Formula, System, Method, Remark, Mean initial-state O 1s binding-energy shift (relative to the same atoms without the defect) [eV]
InGaZnO4 (amorphous), "14 O atoms (those within 4 Å of the defect) at an O vacancy holding one H (charge +1; as H on metal; the missing O was bonded to 2 Ga and 1 Zn; nearest metals Ga at 1.8 Å, Zn at 2.0 Å, Ga at 2.8 Å, Zn at 3.2 Å and In at 3.3 Å)", r2SCAN meta-GGA, "not checked against measurements; a learned potential made the glass; without the cell's charged background, about 0.2 eV higher per unit of positive charge", 0.06